PET-OMat-S (machine-learned potential) gives LiNbRhTl in F-43m, No. 216 an arithmetic mean of the Voigt and Reuss shear moduli of 51.75 GPa, a Young's modulus (Voigt–Reuss–Hill average) of 137.0 GPa, an elastic tensor component C11 of 172.2 GPa, an elastic tensor component C12 of 108.0 GPa, an elastic tensor component C44 of 71.27 GPa and a Poisson's ratio (Hill) of 0.324.